We ran r²SCAN on interstitial B at the C core of the basal 30° Shockley partial in hexagonal SiC (carborundum) (P6₃mc) (4H polytype, Burgers vector 1/3⟨1-100⟩, line along ⟨11-20⟩, glide plane (0001), core structure: glide set, with its core atoms paired along the line, one defect per 12.3 Å of line) and found that its distance from B to its nearest atom (at the core, charge +1) is 1.42 Å, its Löwdin charge of B (at the core, charge +1) is 0.29 e, its distance of its best site from the core's centre (charge +1) is 0.5 Å and its excess Voronoi volume of its best site in the clean core (charge +1) is -1.6 %. When B on Ga's site at the Ga core of the Lomer edge dislocation in cubic GaAs (gallium monoarsenide) (F4̄3m) (Burgers vector 1/2⟨110⟩, line along ⟨110⟩, glide plane (001), core structure: 5/7 ring, one defect per 16.0 Å of line) is calculated with r²SCAN (remark: the crystal between the cell's cores is strongly sheared), the distance from B to its nearest atom (at the core, charge 0) is 2.07 Å, the Löwdin charge of B (at the core, charge 0) is -0.43 e, the distance of its best site from the core's centre (charge 0) is 4.4 Å and the excess Voronoi volume of its best site in the clean core (charge 0) is -10.6 %.